| Crystal | Space group | System | Method | Remark | Result |
|---|---|---|---|---|---|
| SeTe2Zn3 | P3m1, trigonal | - | Stillinger-Weber (force field) | - | C44 25.22 GPa; Hill-averaged Poisson ratio 0.321; polycrystalline longitudinal sound velocity 4.396 km s⁻¹; transverse elastic wave velocity in the polycrystal 2.259 km s⁻¹; Debye temperature (elastic) 252.7 K |
| chalcopyrite CdGeAs2 | I-42d | -0.75% biaxial strain in the (001) plane | DFT-LDA | - | softest optical mode frequency at q = 0 (negative if unstable) 43.81 1/cm |
| Ge2STe | R3m, rhombohedral | +1.5% biaxial strain in the (10-10) plane, other dimensions held | GGA-PBEsol | - | computed bandgap energy 0.3 eV |
| RuIr | P4/mmm | - | GGA-PBEsol | - | V/N 14 Å³ per atom |
| HfO8Zr3 | P-4m2, tetragonal | -2% biaxial strain in the (001) plane | GGA-PBEsol | - | cell parameter a 3.506 Å; lattice parameter c 10.43 Å; density 7.513 g/cm^3; nearest-neighbor distance averaged over all atoms 2.052 Å; shortest Zr–X distance (X in the first shell) 2.055 Å; longest Zr–X distance (X = first-shell neighbor) 2.056 Å |
| HfMn2 | P63/mmc, hexagonal | - | DFT-LDA | - | computed bandgap energy 0.0 eV |
| K2LaLuS4 | C2/m, monoclinic | - | GGA-PBE | - | E_f -1.9 eV/atom |
| TaMnCoAl | F-43m | -0.75% uniaxial strain along [110] | PW91 | doubtful: the gap is so narrow that the bands may be crossed or inverted | computed bandgap energy 0.1 eV |
| Cd2GeSiN4 | Pc | on the lattice of Cd2SnSiN4 | GGA-PBE | - | directionally averaged hole effective mass (harmonic mean) 1.168 m_e |
| rutile titanium dioxide | P42/mnm, tetragonal | +3% uniaxial strain along [001], other dimensions held | GFN1-xTB (tight binding) | - | elastic strain energy 7.551 meV per atom; uniaxial stress (tension positive) 8.293 GPa |
| zinc silicon nitride | R-3m, rhombohedral | - | PBE+D3(BJ) | - | V/N 9 Å³ per atom |
| Ge5Mo3Ti3 | Cm, monoclinic | - | PET-OMAD-S (machine-learned potential) | - | V/N 17 Å³ per atom |
| Ba2FeO6Te | P4/mmm, tetragonal | P4/mmm order with 67% unlike pairs | GGA-PBEsol | - | net magnetic moment μ 0.4 μB/atom |
| Pb5S2SeTe2 | R3m | - | GGA-PBEsol | - | E_f -0.3 eV/atom |
| rock-salt SnTe | Fm-3m | +2.4% uniaxial strain along [110] | GGA-PBEsol | - | elastic strain energy 2.832 meV per atom; uniaxial stress (tension positive) 1.156 GPa |
| LaLiO6Sn2 | P4/mmm, tetragonal | - | GGA-PBEsol | - | E_f -2.2 eV/atom |